Co2Pt4Ni3 (C2/m), (001) surface, 12.8 Å film by DFT (PBEsol) -> net magnetic moment μ 0.81 Bohr magnetons per atom
RbCrSe₂ (R3m), (112̄0) surface plane, 3.8 Å thick by HSE06 hybrid DFT -> net magnetic moment μ 0.75 Bohr magnetons per atom
YHo₂Cs₃Se₆ (C2/m) by DFT (PBEsol) (remark: not the ground state; doubtful: a reported test of magnetic order or of stability may not show what is said of it) -> net magnetic moment μ 0.67 Bohr magnetons per atom
CrCo₃, film with its surfaces parallel to the (0001) planes, ≈8 Å thick, Co → Ni substitution at the outermost Co sites by DFT-LDA (remark: doubtful) -> net magnetic moment μ 0.04 Bohr magnetons per atom
MnNi₄Si₂Ge₄ (I4̄2m) by HSE06 hybrid DFT -> net magnetic moment μ 0.42 Bohr magnetons per atom
Pb₂TaRuO₆ (R3̄) by r2SCAN meta-GGA -> net magnetic moment μ 0.10 Bohr magnetons per atom
HfVAu₄ (P4/mmm) by HSE06 hybrid DFT -> net magnetic moment μ 0.37 Bohr magnetons per atom
Co3CuAl2 (P3m1), (11-20) surface, 3.9 Å film by DFT (PBEsol) -> net magnetic moment μ 0.67 Bohr magnetons per atom
Ti₄CrAlC₂ (P6̄m2), (112̄0) surface plane, 6.0 Å thick by DFT (PBEsol) (remark: doubtful) -> net magnetic moment μ 0.12 Bohr magnetons per atom
Gd2Bi2S3O3 (Cm) by r2SCAN meta-GGA -> net magnetic moment μ 1.40 Bohr magnetons per atom
Rb₂LiCrBr₆ (P3̄m1), (101̄0) surface plane, 12.6 Å thick by DFT (PBEsol) -> net magnetic moment μ 0.30 Bohr magnetons per atom
LaCrS3 (Pnma), (010) surface, 7.5 Å film by r2SCAN meta-GGA -> net magnetic moment μ 0.60 Bohr magnetons per atom